DFT results

We ran DFT-PBEsol on a 2D sheet of S2SeSn3Te3 (remark: doubtful: the cell and its end members may not have kept one structure) and found that its energy of mixing from Sn3S2Se4 and Sn3S2Te4 as such sheets is -4.541 meV/atom.